| crystal | method | remark | activation barrier from the separately adsorbed reactants [eV] |
|---|---|---|---|
| the reaction CHCHCCHCHO* + O* → CCHCCHCHO* + OH* on Ru(0001) | rev-vdW-DF2 | this method missed its lab check | 1.46 |
| reaction MoH* + H* → Mo* + H2* on Mo(111) | r2SCAN+rVV10//rev-vdW-DF2 | the same calculation in rev-vdW-DF2 missed its lab check; a lower minimum lies just before the saddle; only an estimate, as no saddle converged; the top lies below the separated reactants or products | 1.08 |